Simulation summary

compound  symmetry  system  theory  remark  result
Mg₃TiRh₄  P4/mmm, no. 123  neutral Mg monovacancy (site 1 of 3), 32-atom supercell  r2SCAN meta-GGA  -  density of states within about 0.4 eV of the Fermi energy 0.463 states/eV per atom
Hf4FeNiAs2  Pm  -  HSE06 hybrid DFT  -  density of states within about 0.4 eV of the Fermi energy 0.469 states/eV per atom
Ti₆C₂O  P4₂/mnm, no. 136  B replacing C, 25% B doping  AM05  -  density of states within about 0.4 eV of the Fermi energy 0.627 states/eV per atom
TiNb₄TaC₆  P1, no. 1  -  r2SCAN+SOC  -  density of states within about 0.4 eV of the Fermi energy 0.323 states/eV per atom
ZrTi₂C₃  I4/mmm, no. 139  B replacing C (next to 2 Ti and 4 Zr), site fraction 1/15  HSE06 hybrid DFT  -  density of states within about 0.4 eV of the Fermi energy 0.124 states/eV per atom
MgIrGe  P-62m, no. 189  Ga replacing Ge (next to 3 Ir and 6 Mg), site fraction 1/9  DFT-LDA  -  density of states within about 0.4 eV of the Fermi energy 0.330 states/eV per atom
Fe₂Si  P-3m1, no. 164  Pb replacing Si, site fraction 1/12  r2SCAN meta-GGA  doubtful  density of states within about 0.4 eV of the Fermi energy 0.559 states/eV per atom; degree of spin polarisation around E_F -6.18 %; net spin magnetisation per cell 38.22 μ_B; largest local magnetic moment (spin contribution) 2.781 μ_B
Sr₂Rh₄Sn₃Bi  P-4m2, no. 115  neutral Sn on the Rh site (site 2 of 3), 30-atom supercell  optB88-vdW  -  density of states within about 0.4 eV of the Fermi energy 0.583 states/eV per atom
Hf5Co2Pt  Fmmm  Au substituting for Pt, 1 in 4  BEEF-vdW  -  density of states within about 0.4 eV of the Fermi energy 1.097 states/eV per atom
Mn₃Fe₈Si₅  Pm-3m, no. 221  Ge replacing Si (site 3 of 3), 10% Ge doping  MS-PBEl  -  density of states within about 0.4 eV of the Fermi energy 0.513 states/eV per atom; degree of spin polarisation around E_F 97.13 %; net spin magnetisation per cell 18 μ_B; largest local magnetic moment (spin contribution) 2.793 μ_B
MgTa3Fe8  P3m1  -  DFT (PBEsol)  -  density of states within about 0.4 eV of the Fermi energy 1.186 states/eV per atom; degree of spin polarisation around E_F -3.13 %; largest local magnetic moment (spin contribution) 1.031 μ_B
TaRuB  Pmma  Hf substituting for Ta (11-fold site), 1 in 12  HISS  doubtful: the cells may differ in a second way, such as a distortion that only some of them made, so their differences needn't come from the stated change  density of states within about 0.4 eV of the Fermi energy 0.226 states/eV per atom